Simulation summary

Q: What does optB88-vdW give for C4Hf5N (C2/m, monoclinic)?
A: The electronic density of states near the Fermi level (within about 0.4 eV) is 0.157 states/eV per atom.

Q: What does DFT (r2SCAN) give for Cu2Ga7Y3 (C2/m, monoclinic)?
A: The lattice parameter along the a axis is 9.392 Å, the lattice parameter b is 5.422 Å and the c-axis length is 8.913 Å.

Q: What does DFT (r2SCAN) give for a neutral Ga vacancy (3-fold site) in Ga2Al4N3P3 (P3m1) (48-atom cell, from the pure elements) (remark: doubtful)?
A: The energy of formation is 4.48 eV.

Task: estimate the DFT-PBEsol result for substitutional Er on the W site (ErW) in tetragonal barium tungsten oxide (1 in every 4 substituted).
Answer: c-axis length 12.29 Å, average distance from the dopant site to its 4 nearest neighbors 2.044 Å and change in average atomic volume -0.826 %